Calculated properties

At the LAK ΔSCF on r2SCAN geometries level, an In atom (with a share of the trapped electrons; neighbours O at 2.08, 2.11 and 2.27 Å; nearest metal Ga at 2.65 Å; 1.47 Å from the defect) at an O vacancy with one H 3.3 Å away (charge -1; as H on metal; the missing O was bonded to 1 In and 2 Ga; the metals nearest to the vacant site are In at 1.5 Å, Ga at 1.7 Å, Ga at 2.7 Å, Ga at 3.5 Å and In at 3.7 Å) in amorphous In-Ga oxide (In:Ga = 1:1) (remark: not checked against measurements; a learned potential made the glass; metals trap two of the electrons, and in HSE06 such forms are almost never as stable as charge +1; without the cell's charged background, about 0.2 eV higher per unit of positive charge) shows a core-level In 3d binding-energy shift (relative to its element's mean in the defect-free film) of -0.29 eV. At the PBEsol ΔSCF on r2SCAN geometries level, an In–Li defect pair (In_Ga–Li_i) in α-gallium mononitride (charge +1, atom: In with 4 N at 2.10 to 2.12 Å, part of the defect) (remark: such values missed their lab check, which had only other elements) shows a core-level In 3d binding-energy shift (relative to In on Ga's site at charge 0) of 0.40 eV. At the PBEsol ΔSCF on HSE06 geometries level, an In atom (bonded to 5 O at 2.09 to 2.17 Å; 2.3 Å from the defect's centre; 1.8 Å into the amorphous In3GaZn2O8 from the interface) at an O vacancy (charge +2; 0.4 Å into the amorphous HfO2 from the interface) in a stack of a-HfO2-coated a-In3GaZn2O8 (remark: atoms' shifts narrowly missed their lab check; one small model of the interface; includes a wider rearrangement of the stack; atoms move off their sites) shows a core-level In 3d binding-energy shift (relative to the mean line inside the amorphous In3GaZn2O8 without the defect) of 0.43 eV, an initial-state part of the In 3d shift (relative to the mean line inside the amorphous In3GaZn2O8 without the defect) of 0.46 eV and a final-state (screening) part of the In 3d shift (relative to the mean line inside the amorphous In3GaZn2O8 without the defect) of -0.03 eV. At the HSE06 ΔSCF on r2SCAN geometries level, an In atom (with a share of the trapped electrons; neighbours O at 2.11, 2.13, 2.24 and 2.34 Å; nearest metal Ga at 2.64 Å; 2.55 Å from the defect) at interstitial H (charge -1; as a hydroxyl; nearest metals In at 2.5 Å, Ga at 2.6 Å, In at 2.6 Å, In at 2.7 Å and In at 3.3 Å) in amorphous InGaO_x (In/Ga = 2/1) (remark: not checked against measurements; a learned potential made the glass; metals trap two of the electrons, and in HSE06 such forms are almost never as stable as charge +1; without the cell's charged background, about 0.2 eV higher per unit of positive charge) shows a core-level In 3d binding-energy shift (relative to its element's mean in the defect-free film) of -0.51 eV. According to LAK ΔSCF on r2SCAN geometries, a random atom in amorphous In-Zn oxide (In:Zn = 1:3) (defect-free) (remark: not checked against measurements; a learned potential made the glass) has a core-level In 3d binding-energy shift (relative to its element's mean in the defect-free film, mean over 14 sites) of 0.02 eV, a core-level In 3d binding-energy shift (relative to its element's mean in the defect-free film, lowest of 14 sites) of -0.29 eV, a core-level In 3d binding-energy shift (relative to its element's mean in the defect-free film, highest of 14 sites) of 0.43 eV, a scatter (1σ) of the core-level In 3d binding-energy shift (over 14 sites) of 0.20 eV, a core-level In 3d binding-energy shift (relative to its element's mean in the defect-free film, mean over the 5 sites where it's bonded to 5 O) of -0.04 eV and a core-level In 3d binding-energy shift (relative to its element's mean in the defect-free film, mean over the 9 sites where it's bonded to 6 O) of 0.06 eV. According to LAK ΔSCF on r2SCAN geometries, an In atom (neighbours O at 2.10, 2.11, 2.14 and 2.20 Å; H at 1.83 Å; nearest metal In at 3.18 Å; 1.83 Å from the defect) at an O vacancy holding one H (charge +1; as H on metal; the missing O was bonded to 3 In and 1 Zn; nearest metals In at 2.1 Å, In at 2.2 Å, Zn at 2.2 Å, In at 2.4 Å and Ga at 2.9 Å) in amorphous phase of In-Ga-Zn-O with 3:1:1 cation stoichiometry (remark: not checked against measurements; a learned potential made the glass; without the cell's charged background, about 0.2 eV higher per unit of positive charge) has a core-level In 3d binding-energy shift (relative to its element's mean in the defect-free film) of 0.12 eV. According to r2SCAN ΔSCF on HSE06 geometries, an In atom (bonded to 6 O at 2.05 to 2.35 Å; 3.6 Å from the defect's centre; 2.4 Å into the amorphous InGa3Zn2O8 from the interface) at an O vacancy with added 2 H (charge +4; 1.0 Å into the amorphous HfO2 from the interface) in a stack of amorphous HfO2 on amorphous InGa3Zn2O8 (remark: atoms' shifts narrowly missed their lab check; one small model of the interface; includes a wider rearrangement of the stack; the passivant doesn't stay bonded at the defect) has a core-level In 3d binding-energy shift (relative to the mean line inside the amorphous InGa3Zn2O8 without the defect) of 0.54 eV. At the LAK ΔSCF on r2SCAN geometries level, an In atom (with a share of the trapped electrons; neighbours O at 2.16, 2.23, 2.24, 2.25 and 2.52 Å; nearest metal Zn at 2.75 Å; 2.0 Å from the defect) at an O vacancy (charge 0; the missing O was bonded to 3 In and 1 Zn; nearest metals Zn at 1.7 Å, In at 2.0 Å, In at 2.2 Å, In at 2.8 Å and Zn at 3.0 Å) in amorphous phase of In-Ga-Zn-O with 5:1:3 cation stoichiometry (remark: not checked against measurements; a learned potential made the glass; it may ionize in a larger cell) shows a core-level In 3d binding-energy shift (relative to its element's mean in the defect-free film) of -0.60 eV. According to LAK ΔSCF on r2SCAN geometries, an In atom (with a share of the trapped electrons; neighbours O at 2.15 and 2.55 Å; H at 2.34 Å; nearest metal Zn at 2.95 Å; 2.34 Å from the defect) at an O vacancy with one H 3.7 Å away (charge -1; as H on metal; the missing O was bonded to 1 In, 1 Ga and 1 Zn; the metals nearest to the vacant site are In at 2.2 Å, In at 2.6 Å, Ga at 3.3 Å, Zn at 3.6 Å and Ga at 3.8 Å) in amorphous phase of In-Ga-Zn-O with 2:1:1 cation stoichiometry (remark: not checked against measurements; a learned potential made the glass; it may ionize in a larger cell; metals trap two of the electrons, and in HSE06 such forms are almost never as stable as charge +1; includes a lasting rearrangement of the glass; without the cell's charged background, about 0.2 eV higher per unit of positive charge) has a core-level In 3d binding-energy shift (relative to its element's mean in the defect-free film) of -0.55 eV. According to LAK ΔSCF on r2SCAN geometries, an In atom (neighbours O at 2.14, 2.14, 2.22, 2.22 and 2.53 Å; H at 1.91 Å; nearest metal Ga at 3.00 Å; 1.91 Å from the defect) at an O vacancy holding two H (charge 0; as two H on metals; the missing O was bonded to 2 In and 1 Ga; nearest metals Ga at 2.0 Å, In at 2.0 Å, In at 2.2 Å, Ga at 3.2 Å and Ga at 3.4 Å) in amorphous In-Ga-Zn oxide (In:Ga:Zn = 3:2:1) (remark: not checked against measurements; a learned potential made the glass) has a core-level In 3d binding-energy shift (relative to its element's mean in the defect-free film) of 0.18 eV. According to r2SCAN ΔSCF, an In atom (neighbours O at 2.12, 2.14, 2.14, 2.16, 2.22 and 2.43 Å; nearest metal Ga at 3.09 Å; 3.91 Å from the defect) at interstitial H (charge +1; as a hydroxyl; nearest metals Ga at 2.5 Å, Ga at 2.6 Å, In at 2.8 Å, Ga at 2.8 Å and Ga at 2.8 Å) in amorphous In-Ga oxide (In:Ga = 1:5) (remark: not checked against measurements; a learned potential made the glass; includes a lasting rearrangement of the glass; without the cell's charged background, about 0.2 eV higher per unit of positive charge) has a core-level In 3d binding-energy shift (relative to its element's mean in the defect-free film) of -0.37 eV. At the LAK ΔSCF on r2SCAN geometries level, a random atom in amorphous phase of In-Ga-Zn-O with 1:3:6 cation stoichiometry (no defects) (remark: not checked against measurements; a learned potential made the glass) shows a core-level In 3d binding-energy shift (relative to its element's mean in the defect-free film, mean over 16 sites) of 0.09 eV, a core-level In 3d binding-energy shift (relative to its element's mean in the defect-free film, lowest of 16 sites) of -0.31 eV, a core-level In 3d binding-energy shift (relative to its element's mean in the defect-free film, highest of 16 sites) of 0.43 eV, a scatter (1σ) of the core-level In 3d binding-energy shift (over 16 sites) of 0.24 eV, a core-level In 3d binding-energy shift (relative to its element's mean in the defect-free film, mean over the 8 sites where it's bonded to 5 O) of 0.06 eV and a core-level In 3d binding-energy shift (relative to its element's mean in the defect-free film, mean over the 7 sites where it's bonded to 6 O) of 0.08 eV. According to LAK ΔSCF on r2SCAN geometries, an In atom (with a share of the trapped electrons; neighbours O at 2.17, 2.21, 2.22, 2.23 and 2.30 Å; nearest metal Ga at 2.84 Å; 1.88 Å from the defect) at an O vacancy (charge 0; the missing O was bonded to 1 In and 2 Ga; nearest metals Ga at 1.5 Å, In at 1.9 Å, Ga at 2.4 Å, Ga at 3.3 Å and Ga at 3.7 Å) in amorphous In-Ga-Zn oxide (In:Ga:Zn = 2:3:1) (remark: not checked against measurements; a learned potential made the glass) has a core-level In 3d binding-energy shift (relative to its element's mean in the defect-free film) of -0.45 eV. At the r2SCAN ΔSCF level, an In atom (with a share of the trapped electrons; neighbours O at 2.08, 2.22 and 2.26 Å; nearest metal In at 2.93 Å; 3.18 Å from the defect) at interstitial H (charge -1; as a hydroxyl; nearest metals In at 2.4 Å, In at 2.6 Å, In at 2.6 Å, In at 2.9 Å and In at 2.9 Å) in amorphous In2O3 (remark: not checked against measurements; a learned potential made the glass; it may ionize in a larger cell; metals trap two of the electrons, and in HSE06 such forms are almost never as stable as charge +1; includes a lasting rearrangement of the glass; without the cell's charged background, about 0.2 eV higher per unit of positive charge) shows a core-level In 3d binding-energy shift (relative to its element's mean in the defect-free film) of -0.29 eV. According to r2SCAN ΔSCF, an In atom (neighbours O at 2.10, 2.11, 2.23 and 2.51 Å; H at 1.79 Å; nearest metal In at 3.30 Å; 1.79 Å from the defect) at interstitial H (charge -1; as H on metal; nearest metals In at 1.8 Å, Ga at 2.3 Å, In at 2.9 Å, In at 2.9 Å and In at 3.7 Å) in amorphous phase of In-Ga-Zn-O with 10:1:1 cation stoichiometry (remark: not checked against measurements; a learned potential made the glass; usually not the lowest form at this charge; without the cell's charged background, about 0.2 eV higher per unit of positive charge) has a core-level In 3d binding-energy shift (relative to its element's mean in the defect-free film) of -0.33 eV. At the HSE06 ΔSCF on r2SCAN geometries level, an In atom (neighbours O at 2.03, 2.05, 2.07 and 2.12 Å; nearest metal In at 3.11 Å; 2.44 Å from the defect) at an O vacancy (charge +2; the missing O was bonded to 2 In and 1 Zn; nearest metals Zn at 2.1 Å, In at 2.4 Å, In at 2.8 Å, Zn at 3.1 Å and Zn at 3.1 Å) in amorphous phase of In-Ga-Zn-O with 2:1:3 cation stoichiometry (remark: not checked against measurements; a learned potential made the glass; includes a lasting rearrangement of the glass; without the cell's charged background, about 0.2 eV higher per unit of positive charge) shows a core-level In 3d binding-energy shift (relative to its element's mean in the defect-free film) of 0.46 eV.